formula	system	functional	remark	result
amorphous SiO2 with 4.1 OH per nm²	reaction O-H* + HfI4 → O-HfI3* + HI at a full inhibitor layer of butylphosphonic acid (bound by BuPO3H2 + OH* → PC4H10O3* + H2O; 3.4 per nm²), less one molecule per cell,, 1.45 nm² cell, gas at 10 Pa	transition-state theory on HSE06-D3(BJ)//r2SCAN+rVV10	not checked against measurements; an unconfirmed saddle; one patch of a glass that a learned potential made; the separated products may be too high; the slab has a lower form; with estimated vibrations	log10 of the net rate per site in s⁻¹, ignoring competing reactions (150 °C) -3.8; log10 of the net rate per site in s⁻¹, ignoring competing reactions (250 °C) -0.6; log10 of the net rate per site in s⁻¹, ignoring competing reactions (350 °C) 1.6
amorphous Si₃N₄ bearing 4.3 fluorine atoms and 4.3 NH groups per square nanometer	reaction N-H* + HfCl4 → N-HfCl3* + HCl, 1.16 nm² cell, gas at 10 Pa	transition-state theory on optB88-vdW//r2SCAN+rVV10	r2SCAN+rVV10 missed its lab check on sticking probabilities; its edge-sharing tetrahedra may be unusually reactive; one patch of a glass that a learned potential made; the slab has a lower form; with estimated vibrations	log10 of the net rate per site in s⁻¹, ignoring competing reactions (150 °C) -1.3; log10 of the net rate per site in s⁻¹, ignoring competing reactions (250 °C) -1.0; log10 of the net rate per site in s⁻¹, ignoring competing reactions (350 °C) -0.8; log10 of the net rate per site in s⁻¹, ignoring competing reactions (450 °C) -0.6